Calculated properties

## MgHg3S3O in P3m1
MACE-MPA-0 (machine-learned potential) results
G_VRH: 12.67 GPa
aggregate Young's modulus Y (VRH): 35.29 GPa
elastic constant C11: 69.50 GPa
elastic constant C12: 46.33 GPa
elastic constant C13: 44.62 GPa
elastic constant C33: 89.09 GPa

## MnB2 in P6/mmm, neutral B vacancy, 24-atom cell
PBEsol results
average nearest-neighbor outward relaxation at the defect site: -0.057 angstrom
maximum atomic displacement in the host lattice: 0.057 angstrom